(101) surface of α-cristobalite SiO$_{2}$ with a single-silanol density of 4.9 nm⁻², O atom (in C12H14O3Y; bonded to 2 O) of the adsorbed product of the step O-Y(MeCp)2* + O3 → O-Y(MeCp)(MeCpO3)* (earlier: Y(MeCp)3 binds at O-H and loses MeCp as MeCpH), coverage 0.61 per nm² | r²SCAN on r²SCAN+rVV10 geometries (remark: the product may have lower forms; less sure, as electrons probably drifted into a level that the hole pulls down) | Bader charge of O (with the core hole, counting its charge): 0.01 e | adsorbate's gain of Bader electrons with the core hole (which overstates the charge transfer): 0.07
hafnium zirconate (space group #7), Ga$_\text{Hf}$–La$_\text{Zr}$ center, polar orthorhombic phase, Hf and Zr in alternate (001) planes, charge -2, atom: O with 1 Hf at 2.03 Å and 2 Zr at 2.11 to 2.12 Å, 2.7 Å from the defect | DFT (r2SCAN) | Bader charge of O (ground state): -1.29 e | change in the Bader charge of O (from the perfect crystal): 0.05 e
hexagonal lanthanum(III) oxide, Y$_\text{La}$–v$_\text{La}$ center, charge -3 | DFT (r2SCAN) | Bader charge of O (one atom 1.4 Å from the defect's centre): -1.35 e | Bader charge of O (one atom 2.1 Å from the defect's centre): -1.40 e | Bader charge of O (mean over 2 atoms 3.1 Å from the defect's centre): -1.39 e | Bader charge of La (mean over 2 atoms 3.2 Å from the defect's centre): 2.07 e | Bader charge of O (one atom 3.2 Å from the defect's centre): -1.33 e | Bader charge of O (one atom 3.3 Å from the defect's centre): -1.33 e
hydroxylated m-ZrO$_{2}$($\bar{1}$11) termination (per nm²: 2.3 terminal OH, 2.3 μ-OH, 2.3 H$_{2}$O), surface O atom (bonded to H and Zr, and to Zn of the adsorbate; level with the adsorbate-free surface's top heavy atom) beside the adsorbed product of the step O-H* + ZnEt2 → O-ZnEt* + C2H6, coverage 0.75 per nm² | r²SCAN on r²SCAN+rVV10 geometries (remark: the product may have lower forms) | Bader charge of O (ground state): -1.30 e | Bader charge of O (with the core hole, counting its charge): -0.81 e
beta-gallia, In$_\text{Ga}$–Li$_\text{i}$ center, charge +1, on the Ga site with 6 O at 1.94 to 2.07 Å | DFT (r2SCAN) | Bader charge of O (one atom 0.6 Å from the defect's centre): -1.33 e | Bader charge of Ga (one atom 2.0 Å from the defect's centre): 1.97 e | Bader charge of Ga (one atom 2.4 Å from the defect's centre): 1.90 e | Bader charge of O (mean over 2 atoms 2.4 Å from the defect's centre): -1.31 e | Bader charge of O (one atom 2.6 Å from the defect's centre): -1.30 e | Bader charge of O (one atom 3.0 Å from the defect's centre): -1.33 e
clean m-HfO$_{2}$(001), O atom (in C4H10AlO; bonded to C and Al, and to Hf of the surface) of reacted AlMe2(OiPr) (split into C4H10AlO (on Hf and O) and CH3 (on Hf)), coverage 0.95 per nm² | r²SCAN on r²SCAN+rVV10 geometries (remark: the surface is metastable, as it has a lower form; other products may be lower) | Bader charge of O (ground state): -1.35 e | Bader charge of O (with the core hole, counting its charge): -0.80 e | adsorbate's gain of Bader electrons with the core hole (which overstates the charge transfer): 0.18